First-principles data

formula, case, theory, remark, quadrupole coupling eQVzz/h of ⁴⁷Ti [MHz]
rutile (titanium dioxide), "Tc on the Ti site (Tc_Ti), charge -2, spin 3/2, about Cs symmetry, nucleus: Ti with 6 O at 1.87 to 2.02 Å, 3.56 Å from the atom with the most spin", PBEsol on HSE06 geometries, not checked against measurements; this charge is never the stable one, 24.3